MeOH adsorbed on bare rutile GeO2(110), coverage 0.93 per nm², intact by ωB97M-V//r2SCAN+rVV10 (remark: depends on the slab's thickness) => binding energy to the surface (negative if bound) -1.74 eV